PBEsol predicts that HfO₂ in the polar orthorhombic phase (space group Pca2_1, No. 29) with uncompensated V_O on 3.12% of O sites (single-domain (111)-oriented film, 0% biaxial strain, Hf₃₂O₆₂ supercell, axis 1 along the long axis, axis 3 along the polarization referenced to fluorite) (remark: not checked against measurements) has a piezoelectric constant e33 of -1.59 C/m², a piezoelectric constant e31 of -1.36 C/m², a piezoelectric constant e32 of -1.37 C/m², a piezoelectric constant e15 of -0.18 C/m² and a piezoelectric constant e24 of 0.70 C/m².
r2SCAN predicts that Sc-substituted polar orthorhombic ZrO₂ with Sc on 6.25% of cation sites and 1.56% of the O sites vacant to compensate it ((111) thin film under -3% epitaxial strain, equal biaxial, one Zr₃₀Sc₂O₆₃ SQS supercell, single-domain, Cartesian 1 along the longest lattice vector of the polar cell, 3 along +P with fluorite as the zero of polarization) (remark: not checked against measurements) has a piezoelectric constant e33 of -2.10 C/m², a piezoelectric constant e31 of -0.74 C/m², a piezoelectric constant e32 of -2.11 C/m², a piezoelectric constant e15 of -0.06 C/m² and a piezoelectric constant e24 of 0.82 C/m².
r2SCAN gives Pca21-phase ZrO₂ doped with 3.12% La and 3.12% Al (cation-site basis) and containing 1.56% compensating O vacancies (O-site basis) (stress-free, one Zr₃₀LaAlO₆₃ SQS, monodomain, 1 = long axis, 3 = polarization direction with fluorite as the nonpolar reference) (remark: not checked against measurements) a piezoelectric constant e33 of -1.53 C/m², a piezoelectric constant e31 of -1.68 C/m², a piezoelectric constant e32 of -1.98 C/m², a piezoelectric constant e15 of -0.25 C/m² and a piezoelectric constant e24 of 0.60 C/m².
r2SCAN gives ZrO₂ (polar orthorhombic, No. 29) doped with Sc on 6.25% of cation sites and F on 3.12% of anion sites (stress-free, one Zr₃₀Sc₂O₆₂F₂ SQS, monodomain, 1 = long axis, 3 = polarization direction with fluorite as the nonpolar reference) (remark: not checked against measurements) a piezoelectric constant e33 of -1.34 C/m², a piezoelectric constant e31 of -1.87 C/m², a piezoelectric constant e32 of -1.81 C/m², a piezoelectric constant e15 of -0.32 C/m² and a piezoelectric constant e24 of 0.66 C/m².
PBEsol gives La-substituted polar orthorhombic Hf₀.₅Zr₀.₅O₂ with La on 12.5% of cation sites and 3.12% of the O sites vacant to compensate it ((001) thin film under +2% epitaxial strain, equal biaxial, one Hf₁₄Zr₁₄La₄O₆₂ SQS supercell, single-domain, Cartesian 1 along the longest lattice vector of the polar cell, 3 along +P with fluorite as the zero of polarization) (remark: not checked against measurements; the polar phase is strongly distorted) a piezoelectric constant e33 of -1.25 C/m², a piezoelectric constant e31 of -1.78 C/m², a piezoelectric constant e32 of -1.86 C/m², a piezoelectric constant e15 of -0.12 C/m² and a piezoelectric constant e24 of 0.47 C/m².
r2SCAN+rVV10 gives wurtzite-type AlN with strontium substituted on 12.5% and zirconium on 12.5% of the cation sites (fully relaxed, single Al₃₆Sr₆Zr₆N₄₈ SQS, single domain) (remark: not checked against measurements) a piezoelectric constant e33 of 1.38 C/m², a piezoelectric constant e31 of -0.61 C/m², a piezoelectric constant e15 of -0.35 C/m² and a piezoelectric constant e31,f of a clamped film of -1.18 C/m².
PBEsol predicts that wurtzite AlN doped with 33.3% Sc on the cation sites, with the dopants aligned in continuous columns along the c axis (single-domain configuration, supercell of Al₃₂Sc₁₆N₄₈, σij = 0 for all components) has a piezoelectric constant e33 of 2.53 C/m², a piezoelectric constant e31 of -0.76 C/m², a piezoelectric constant e15 of -0.27 C/m² and a piezoelectric constant e31,f of a clamped film of -2.39 C/m².
LDA predicts that wurtzite Al0.75Sc0.25N with Hf on 6.25% of the cation sites and compensating vacancies on 2.08% of the cation sites ((0001) film at 0% biaxial strain, one quasi-random Al32Sc12Hf3N48 cell, single domain) (remark: not checked against measurements) has a piezoelectric constant e33 of 3.03 C/m², a piezoelectric constant e31 of -0.76 C/m², a piezoelectric constant e15 of -0.23 C/m² and a piezoelectric constant e31,f of a clamped film of -2.81 C/m².
PBEsol gives Cr-substituted polar orthorhombic ZrO₂ with Cr on 6.25% of cation sites and 1.56% of the O sites vacant to compensate it (stress-free, one Zr₃₀Cr₂O₆₃ SQS, monodomain, 1 = long axis, 3 = polarization direction with fluorite as the nonpolar reference) (remark: not checked against measurements) a piezoelectric constant e33 of -1.57 C/m², a piezoelectric constant e31 of -1.15 C/m², a piezoelectric constant e32 of -1.49 C/m², a piezoelectric constant e15 of -0.17 C/m² and a piezoelectric constant e24 of 0.69 C/m².
PBEsol gives polar orthorhombic (Pca21) Hf0.5Zr0.5O2 with Y on 3.12% of the cation sites and Ta on 3.12% of the cation sites (stress-free, one quasi-random Hf15Zr15YTaO64 cell, single domain, axis 1 the long one and 3 along the polarization as counted from fluorite) (remark: not checked against measurements) a piezoelectric constant e33 of -1.46 C/m², a piezoelectric constant e31 of -1.64 C/m², a piezoelectric constant e32 of -1.58 C/m², a piezoelectric constant e15 of -0.25 C/m² and a piezoelectric constant e24 of 0.73 C/m².
r2SCAN gives wurtzite-type Al₀.₆₇Sc₀.₃₃N with calcium substituted on 4.17% and titanium on 4.17% of the cation sites (fully relaxed, single Al₂₈Sc₁₆Ti₂Ca₂N₄₈ SQS, single domain) (remark: not checked against measurements) a piezoelectric constant e33 of 2.47 C/m², a piezoelectric constant e31 of -0.65 C/m², a piezoelectric constant e15 of -0.24 C/m² and a piezoelectric constant e31,f of a clamped film of -2.30 C/m².
PBEsol gives Hf₀.₅Zr₀.₅O₂ (Pca2₁) ((101) thin film under -1% epitaxial strain, equal biaxial, one Hf₁₆Zr₁₆O₆₄ SQS supercell, single-domain, Cartesian 1 along the longest lattice vector of the polar cell, 3 along +P with fluorite as the zero of polarization) (remark: not checked against measurements) a piezoelectric constant e33 of -1.57 C/m², a piezoelectric constant e31 of -1.43 C/m², a piezoelectric constant e32 of -1.72 C/m², a piezoelectric constant e15 of -0.23 C/m² and a piezoelectric constant e24 of 0.71 C/m².
r2SCAN predicts that wurtzite AlN with In on 33.3% of the cation sites ((0001) film at -2% biaxial strain, one quasi-random Al32In16N48 cell, single domain) (remark: not checked against measurements) has a piezoelectric constant e33 of 0.95 C/m², a piezoelectric constant e31 of -0.70 C/m², a piezoelectric constant e15 of -0.50 C/m² and a piezoelectric constant e31,f of a clamped film of -0.97 C/m².
r2SCAN+rVV10 gives Gd-substituted polar orthorhombic HfO₂ with Gd on 6.25% of cation sites and 1.56% of the O sites vacant to compensate it ((001) thin film under +3% epitaxial strain, equal biaxial, one Hf₃₀Gd₂O₆₃ SQS supercell, single-domain, Cartesian 1 along the longest lattice vector of the polar cell, 3 along +P with fluorite as the zero of polarization) (remark: not checked against measurements) a piezoelectric constant e33 of -2.69 C/m², a piezoelectric constant e31 of -4.47 C/m², a piezoelectric constant e32 of -2.44 C/m², a piezoelectric constant e15 of -0.86 C/m² and a piezoelectric constant e24 of 0.20 C/m².
LDA predicts that Y-substituted polar orthorhombic Hf₀.₅Zr₀.₅O₂ with Y on 6.25% of cation sites and 1.56% of the O sites vacant to compensate it ((001) thin film under +2% epitaxial strain, equal biaxial, one Hf₁₅Zr₁₅Y₂O₆₃ SQS supercell, single-domain, Cartesian 1 along the longest lattice vector of the polar cell, 3 along +P with fluorite as the zero of polarization) (remark: not checked against measurements) has a piezoelectric constant e33 of -2.01 C/m², a piezoelectric constant e31 of -1.89 C/m², a piezoelectric constant e32 of -1.63 C/m², a piezoelectric constant e15 of -0.37 C/m² and a piezoelectric constant e24 of 0.56 C/m².
LDA predicts that wurtzite AlN with 41.7% In on the cation sublattice (fully relaxed, single Al₂₈In₂₀N₄₈ SQS, single domain) (remark: not checked against measurements) has a piezoelectric constant e33 of 1.32 C/m², a piezoelectric constant e31 of -0.63 C/m², a piezoelectric constant e15 of -0.43 C/m² and a piezoelectric constant e31,f of a clamped film of -1.07 C/m².